Simulation summary

Crystal & Symmetry & Case & Method & Result \\
\hline
Sr$_{3}$Sc$_{2}$O$_{6}$ (strontium scandium oxide) & I4/mmm & under biaxial strain of +1.2% in the (001) plane & SevenNet-l3i5 (machine-learned potential) & E(ε) − E(0) 2.763 meV per atom; direction-averaged in-plane stress σ$_{ip}$ (positive for tension) 2.359 GPa \\
PbGe$_{2}$Te$_{3}$ & Cm & - & PET-OMat-S (machine-learned potential) & bulk modulus K 29 GPa \\